Computed values

- K2NpI2Cl4 in C2/m: r2SCAN+rVV10 electron density of states mass 12 m_e, effective density of conduction states at 300 K 1e+21 per cm³, distance to the next conduction band of its spin 0.07 eV, hole mass 6.3 m_e, hole density of states mass 6.0 m_e, effective density of valence states at 300 K 3.7e+20 per cm³
- Tl2CrCl3F in Cmmm: r2SCAN+U+rVV10 electron density of states mass 0.36 m_e, effective density of conduction states at 300 K 5.4e+18 per cm³, distance to the next conduction band of its spin 0.54 eV, hole mass 4.3 m_e, hole density of states mass 9.5 m_e, effective density of valence states at 300 K 7.3e+20 per cm³
- BaRuO4F in P-1: r2SCAN electron density of states mass 5.3 m_e, effective density of conduction states at 300 K 3.1e+20 per cm³, distance to the next conduction band of its spin 0.00 eV, hole mass 21 m_e, hole density of states mass 17 m_e, effective density of valence states at 300 K 1.7e+21 per cm³
- Mn2PaNbO8 in P1: r2SCAN+U electron density of states mass 3.6 m_e, effective density of conduction states at 300 K 1.7e+20 per cm³, distance to the next conduction band of its spin 0.37 eV, hole mass 7.9 m_e, hole density of states mass 11 m_e, effective density of valence states at 300 K 8.8e+20 per cm³
- In2CrSnBr6 in P-1: r2SCAN+U+rVV10 electron density of states mass 1.9 m_e, effective density of conduction states at 300 K 6.4e+19 per cm³, distance to the next conduction band of its spin 0.25 eV, distance to the conduction bottom of the other spin 1.00 eV, hole mass 5.9 m_e, hole density of states mass 4.2 m_e
- Na2UBr6 in P-31m: r2SCAN+rVV10 electron density of states mass 23 m_e, effective density of conduction states at 300 K 2.8e+21 per cm³, distance to the next conduction band of its spin 0.45 eV, hole density of states mass 21 m_e, effective density of valence states at 300 K 2.4e+21 per cm³, distance to the next valence band of its spin 0.00 eV
- Rb2RuF8 in C2/m: r2SCAN electron density of states mass 26 m_e, effective density of conduction states at 300 K 3.3e+21 per cm³, distance to the next conduction band of its spin 0.09 eV, distance to the conduction bottom of the other spin 0.00 eV, effective density of valence states at 300 K 2.4e+21 per cm³
- RbFeIO6 in P312: r2SCAN electron density of states mass 17 m_e, effective density of conduction states at 300 K 1.7e+21 per cm³, distance to the next conduction band of its spin 0.00 eV, distance to the conduction bottom of the other spin 0.31 eV, hole mass 4.7 m_e, hole density of states mass 5.9 m_e